Simulation summary

Crystal	Symmetry	System	Theory	Remark	Surface energy per unit area [J m-2]
HgCd3In2As2S4(100) surface	#31	-	r2SCAN	-	0.4
RuAsSe(100) surface	#7	-	r2SCAN+rVV10	may be polar	1.2
Ta3W4B2	Cmmm	(151) surface	r2SCAN	-	3.7
Ag3In8Ga(021) surface	#5	-	PBEsol	-	0.7